DFT results

We ran r2SCAN+rVV10 on a monoclinic Nb7Se12(001) slab (space group C2/m, monoclinic) (terminated by 3 Se over 3 Nb, 3 Se and Nb) and found that its outer atoms move out from slab middle (Se) is 0.00 Å.
We ran r2SCAN on a zeta-Nb2O5(100) slab (terminated by O over Nb) and found that its outer atoms move out from slab middle (O) is 0.04 Å.
When a monoclinic Sn2MgF6(011) slab (space group P2_1/c, monoclinic) (terminated by Sn over F) is calculated with r2SCAN, the outer atoms move out from slab middle (Sn) is -0.80 Å.
When the (010) surface of ZnAlON (space group Pmc21) (ending in Zn over N) is calculated with r2SCAN, the outer atoms move out from slab middle (Zn) is -0.31 Å.
When a cubic Cu5Lu(110) slab (terminated by half a plane of Cu over LuCu3) is calculated with r2SCAN, the outer atoms move out from slab middle (Cu) is -0.10 Å.
We ran r2SCAN on the (110) surface of Ca3Ru2O7 (space group Cmc21) (ending in O (out of CaO) over Ca (out of CaO) and O) and found that its outer atoms move out from slab middle (O) is -0.14 Å.
When a monoclinic FeSbS(001) slab (space group P2_1/c, monoclinic) (terminated by Sb over S) is calculated with r2SCAN, the outer atoms move out from slab middle (Sb) is -0.06 Å.
When a monoclinic AgNH3Br(001) slab (space group P2_1/m, monoclinic) (terminated by H over 2 H) is calculated with r2SCAN+rVV10, the outer atoms move out from slab middle (H) is 0.00 Å.
When a monoclinic VMgN2(111) slab (space group P2/c, monoclinic) (terminated by VMgN2 over VMgN2) is calculated with r2SCAN, the outer atoms move out from slab middle (N) is 0.02 Å and the outer atoms move out from slab middle (Mg) is 0.03 Å.
We ran r2SCAN on a trigonal Ti9O2N4(11-23) slab (space group P-3c1, trigonal) (terminated by half a plane of O2N4 over 9 Ti) and found that its outer atoms move out from slab middle (N) is -0.32 Å and its outer atoms move out from slab middle (O) is -0.18 Å.
We ran r2SCAN on a tetragonal ScCuOSe(101) slab (space group P4/nmm, tetragonal) (terminated by Se over CuO) and found that its outer atoms move out from slab middle (Se) is 0.20 Å.
We ran r2SCAN on an orthorhombic Pt2PdZnO6(010) slab (space group Cmmm, orthorhombic) (terminated by half a plane of ZnPd over 2 O) and found that its outer atoms move out from slab middle (Zn) is -0.72 Å and its outer atoms move out from slab middle (Pd) is -0.10 Å.
We ran r2SCAN on the (100) surface of MoSb2O6 (space group P-1) (ending in Sb over O and O) and found that its outer atoms move out from slab middle (Sb) is -0.45 Å.
When a rhombohedral SnP3(01-12) slab (space group R-3m, rhombohedral) (terminated by half a plane of Sn over P) is calculated with r2SCAN, the outer atoms move out from slab middle (Sn) is -0.26 Å.
When a tetragonal SnCoRh2(101) slab (space group I4/mmm, tetragonal) (terminated by half a plane of Sn over Rh) is calculated with r2SCAN, the outer atoms move out from slab middle (Sn) is -0.07 Å.
When a triclinic SrCo2P2O8(1-11) slab (space group P-1, triclinic) (terminated by O over Co) is calculated with r2SCAN+U, the outer atoms move out from slab middle (O) is 0.01 Å.
When a rhombohedral Hf5CN4(0001) slab (space group R-3m, rhombohedral) (terminated by half a plane of Hf over N, Hf, N and Hf) is calculated with r2SCAN, the outer atoms move out from slab middle (Hf) is -0.18 Å.
When an orthorhombic Pt2B(100) slab (space group Pnnm, orthorhombic) (terminated by half a plane of Pt over B) is calculated with r2SCAN, the outer atoms move out from slab middle (Pt) is -0.24 Å.
We ran r2SCAN+rVV10 on a hexagonal La5Sb3(10-11) slab (space group P6_3/mcm, hexagonal) (terminated by half a plane of La over Sb, La, LaSb, La, Sb, 2 La and Sb) and found that its outer atoms move out from slab middle (La) is -0.31 Å.
When a monoclinic Na6(PO4)2·H2O(110) slab (space group C2/c, monoclinic) (terminated by half a plane of O over half a plane of O and H) is calculated with r2SCAN, the outer atoms move out from slab middle (O) is -0.34 Å.
We ran r2SCAN on the (101) surface of Mg2Si (space group Pnma) (ending in MgSi over Mg) and found that its outer atoms move out from slab middle (Mg) is -0.06 Å and its outer atoms move out from slab middle (Si) is 0.00 Å.
When a tetragonal MoCrO4F(100) slab (space group P4/nmm, tetragonal) (terminated by O over CrMoO2F) is calculated with r2SCAN+U, the outer atoms move out from slab middle (O) is -0.06 Å.
We ran r2SCAN+rVV10 on an orthorhombic InBiS3(103) slab (space group Pnma, orthorhombic) (terminated by BiS over S, 3 S, InS and BiIn) and found that its outer atoms move out from slab middle (S) is 0.35 Å and its outer atoms move out from slab middle (Bi) is -0.03 Å.
We ran r2SCAN on a B33 PdZr(010) slab (terminated by Zr over Pd) and found that its outer atoms move out from slab middle (Zr) is -0.09 Å.
We ran r2SCAN on an orthorhombic Sn2Cu2La3(011) slab (space group Immm, orthorhombic) (terminated by half a plane of La over Sn) and found that its outer atoms move out from slab middle (La) is -0.45 Å.
We ran r2SCAN on an orthorhombic ZnPtPdCa2(110) slab (space group Imm2, orthorhombic) (terminated by half a plane of Zn over Ca) and found that its outer atoms move out from slab middle (Zn) is -0.20 Å.
We ran r2SCAN on an orthorhombic Ag2ZrSe2O6F2(010) slab (space group Cmce, orthorhombic) (terminated by AgO over Se) and found that its outer atoms move out from slab middle (O) is 0.00 Å and its outer atoms move out from slab middle (Ag) is 0.05 Å.
We ran r2SCAN on an orthorhombic Cu3PSe4(100) slab (space group Pmn2_1, orthorhombic) (terminated by half a plane of Cu2Se2 over CuPSe2) and found that its outer atoms move out from slab middle (Se) is -0.43 Å and its outer atoms move out from slab middle (Cu) is -2.24 Å.
When a rhombohedral Ti3O2(10-10) slab (space group R-3c, rhombohedral) (terminated by Ti3O2 over Ti3O2) is calculated with r2SCAN, the outer atoms move out from slab middle (Ti) is -0.15 Å and the outer atoms move out from slab middle (O) is -0.02 Å.
When a monoclinic CrSO4F(10-1) slab (space group C2/c, monoclinic) (terminated by O over CrSO2F) is calculated with r2SCAN+U, the outer atoms move out from slab middle (O) is 0.09 Å.
We ran r2SCAN on a hexagonal Cd2Gd(0001) slab (space group P6/mmm, hexagonal) (terminated by half a plane of Gd over 2 Cd) and found that its outer atoms move out from slab middle (Gd) is -0.35 Å.
When a monoclinic Te2O5(102) slab (space group P2_1, monoclinic) (terminated by O (out of TeO) over Te (out of TeO), O (out of 3 O), O (out of TeO), Te (out of TeO), 2 O (out of 3 O), O (out of TeO), Te (out of TeO) and 3 O) is calculated with r2SCAN, the outer atoms move out from slab middle (O) is -0.09 Å.